First-principles data

We ran DFT-HSE06 on a Si dopant on a Se site (SiSe) in ordered GeSe0.25S0.75 (space group P-1, #2) (alloy with ordered site occupancies) and found that its distance from the Si atom to its nearest neighbour, S (charge +4) is 2.19 Å, its displacement of the Si atom from the lattice site (charge +4) is 2.26 Å, its distance from the Si atom to its nearest neighbour, S (charge +2) is 2.24 Å, its displacement of the Si atom from the lattice site (charge +2) is 1.10 Å, its distance from the Si atom to its nearest neighbour, S (charge +1) is 2.26 Å and its displacement of the Si atom from the lattice site (charge +1) is 1.04 Å. We ran DD-RSH-CAM on interstitial Si (Si_{i}) in sphalerite (zinc monosulfide) (remark: this charge state isn't settled) and found that its distance from the Si atom to its nearest neighbour, S (charge 0) is 2.04 Å and its distance from the Si atom to its nearest neighbour, S (charge -1) is 2.10 Å.